Calculated properties

r²SCAN+rVV10 gives HfO2 (polar orthorhombic Pca2₁) doped with Pb on 6.25% of the cation sublattice and charge-balanced by vacancies on 3.12% of O sites (zero pressure, single Hf30Pb2O62 SQS realization, lowest switching path found with all atoms free to move independently, 32 f.u.) a cell volume per cation at the saddle point of 33.12 Å³ and a theoretical energy band gap (at the transition state) of 3.4 eV.
HSE06 + transition-state theory with r²SCAN prefactors gives interstitial hydrogen in low-density amorphous InGaZnO4 (5.24 g/cm³) (realization no. 3 of the 168-atom cell) (remark: a learned potential made the glass; the activation energy is too high, to judge by measurements) a trap-limited defect diffusivity at 100 °C as log10(D in cm²/s), EF at the CBM, trapping in charge state -1 of -18.3, a trap-limited defect diffusivity at 200 °C as log10(D in cm²/s), EF at the CBM, trapping in charge state -1 of -15.0, a trap-limited defect diffusivity at 300 °C as log10(D in cm²/s), EF at the CBM, trapping in charge state -1 of -12.8 and a trap-limited defect diffusivity at 400 °C as log10(D in cm²/s), EF at the CBM, trapping in charge state -1 of -11.3.
RPBE//rev-vdW-DF2 gives HCN* → CN* + H* on the Si/Ti-terminated C54-TiSi2(131) surface (lattice parameters a < b < c) (remark: not checked against measurements; the surface itself rearranges) a reaction energy at infinite separation of the adsorbed species of 0.23 eV.
HSE06 predicts that a substitutional phosphorus impurity at the carbon site next to a vacant silicon site in 4H-SiC in P63mc (Si at the h site, C at the k site, total moment 0 μB for q = -1 and 1 μB for q = -2, metastable geometry for q = -2) (remark: the same atoms are lower as another defect; such energies were too low in their lab check) has a vertical electron photoionization energy of the defect in charge state -2 of 1.04 eV and a classical (Franck-Condon) emission energy for radiative hole capture at charge -2 of 2.10 eV.